First-principles data

| compound | symmetry | method | density of states within about 0.2 eV of the Fermi level [states/eV per atom] |
|---|---|---|---|
| tetragonal Ag₅Ti₂ | No. 139 | MS-B86bl | 0.408 |